crystal	case	method	remark	result
indium zinc oxide (amorphous, 2 In per 1 Zn)	metal atom (of those within 4 Å) whose 1s level changes most at an O vacancy (charge +2)	r2SCAN ΔSCF	not checked against measurements; a learned potential made the glass; without the cell's charged background, about 0.2 eV higher per unit of positive charge; some sites aren't minima in HSE06; some sites include a lasting rearrangement of the glass	In 3d binding energy minus its mean value in the defect-free film (averaged over 24 In sites) 0.23 eV; minimum In 3d core-level binding-energy shift over 24 In sites (relative to the In mean in the defect-free film) -0.13 eV; ΔBE(In 3d) relative to the In mean in the defect-free film (max of 24 In sites) 0.72 eV; In 3d XPS binding-energy shift from the element's average in the defect-free film (mean over the 5 sites 4-fold coordinated by O) 0.38 eV; In 3d XPS binding-energy shift from the element's average in the defect-free film (mean over the 16 sites 5-fold coordinated by O) 0.20 eV; In 3d XPS binding-energy shift from the element's average in the defect-free film (mean over the 3 sites 6-fold coordinated by O) 0.17 eV
indium zinc oxide (amorphous, 1 In per 1 Zn)	metal atom (of those within 4 Å) whose 1s level changes most at an O vacancy (charge +2)	r2SCAN ΔSCF	not checked against measurements; a learned potential made the glass; without the cell's charged background, about 0.2 eV higher per unit of positive charge; some sites aren't minima in HSE06; some sites include a lasting rearrangement of the glass	In 3d binding energy minus its mean value in the defect-free film (averaged over 15 In sites) 0.29 eV; minimum In 3d core-level binding-energy shift over 15 In sites (relative to the In mean in the defect-free film) -0.28 eV; ΔBE(In 3d) relative to the In mean in the defect-free film (max of 15 In sites) 0.58 eV; In 3d XPS binding-energy shift from the element's average in the defect-free film (mean over the 5 sites 4-fold coordinated by O) 0.38 eV; In 3d XPS binding-energy shift from the element's average in the defect-free film (mean over the 8 sites 5-fold coordinated by O) 0.30 eV
indium gallium oxide (amorphous, 3 In per 1 Ga)	In atom (with a share of the trapped electrons; neighbours O at 2.12, 2.26, 2.41, 2.46 and 2.53 Å; nearest metal Ga at 3.24 Å; 1.85 Å from the defect) at an O vacancy (charge 0; the missing O was bonded to 2 In and 1 Ga; nearest metals In at 1.9 Å, In at 2.1 Å, Ga at 2.1 Å, In at 3.4 Å and In at 3.5 Å)	r2SCAN ΔSCF	not checked against measurements; a learned potential made the glass; it may ionize in a larger cell	E<sub>B</sub>(In 3d) − ⟨E<sub>B</sub>(In 3d, defect-free film)⟩ -0.43 eV
amorphous In-Ga oxide (In:Ga = 2:1)	In atom (with a share of the trapped electrons; neighbours O at 2.17, 2.21, 2.26, 2.32 and 2.36 Å; nearest metal In at 2.87 Å; 2.81 Å from the defect) at interstitial H (charge -1; as a hydroxyl; nearest metals Ga at 2.4 Å, In at 2.5 Å, In at 2.7 Å, In at 2.7 Å and In at 2.8 Å)	r2SCAN ΔSCF	not checked against measurements; a learned potential made the glass; metals trap two of the electrons, and in HSE06 such forms are almost never as stable as charge +1; without the cell's charged background, about 0.2 eV higher per unit of positive charge	E<sub>B</sub>(In 3d) − ⟨E<sub>B</sub>(In 3d, defect-free film)⟩ -0.32 eV
amorphous In-Zn oxide (In:Zn = 5:1)	In atom (neighbours O at 2.05, 2.07 and 2.18 Å; H at 1.86 and 1.88 Å; nearest metal In at 3.27 Å; 1.78 Å from the defect) at an O vacancy holding two H (charge 0; as two H on metals; the missing O was bonded to 3 In; nearest metals In at 1.8 Å, In at 2.2 Å, In at 2.3 Å, In at 3.1 Å and In at 3.3 Å)	LAK ΔSCF on r2SCAN geometries	not checked against measurements; a learned potential made the glass; includes a lasting rearrangement of the glass	E<sub>B</sub>(In 3d) − ⟨E<sub>B</sub>(In 3d, defect-free film)⟩ -0.09 eV
a-In–Ga–Zn–O with cation ratio In:Ga:Zn = 3:2:1	In atom (neighbours O at 2.05, 2.22, 2.24, 2.38 and 2.42 Å; H at 1.80 Å; nearest metal Zn at 2.86 Å; 1.8 Å from the defect) at interstitial H (charge -1; as H on metal; nearest metals In at 1.8 Å, Ga at 2.4 Å, Ga at 2.9 Å, In at 2.9 Å and Zn at 3.0 Å)	HSE06 ΔSCF on r2SCAN geometries	not checked against measurements; a learned potential made the glass; usually not the lowest form at this charge; without the cell's charged background, about 0.2 eV higher per unit of positive charge	E<sub>B</sub>(In 3d) − ⟨E<sub>B</sub>(In 3d, defect-free film)⟩ 0.06 eV
amorphous In-Ga-Zn oxide (In:Ga:Zn = 1:2:1)	In atom (with a share of the trapped electrons; neighbours O at 2.11, 2.22 and 2.59 Å; nearest metal Zn at 2.64 Å; 3.1 Å from the defect) at interstitial H (charge -1; as a hydroxyl; nearest metals In at 2.6 Å, In at 2.6 Å, Ga at 2.7 Å, Ga at 2.8 Å and Ga at 3.0 Å)	HSE06 ΔSCF on r2SCAN geometries	not checked against measurements; a learned potential made the glass; metals trap two of the electrons, and in HSE06 such forms are almost never as stable as charge +1; includes a lasting rearrangement of the glass; without the cell's charged background, about 0.2 eV higher per unit of positive charge	E<sub>B</sub>(In 3d) − ⟨E<sub>B</sub>(In 3d, defect-free film)⟩ 0.34 eV
indium gallium oxide (amorphous, 1 In per 2 Ga)	In atom (neighbours O at 2.06, 2.07 and 2.10 Å; H at 1.72 Å; nearest metal Ga at 2.89 Å; 1.72 Å from the defect) at interstitial H (charge -1; as H on metal; nearest metals In at 1.7 Å, In at 2.3 Å, Ga at 3.0 Å, In at 3.1 Å and Ga at 3.1 Å)	HSE06 ΔSCF on r2SCAN geometries	not checked against measurements; a learned potential made the glass; usually not the lowest form at this charge; without the cell's charged background, about 0.2 eV higher per unit of positive charge	E<sub>B</sub>(In 3d) − ⟨E<sub>B</sub>(In 3d, defect-free film)⟩ 0.19 eV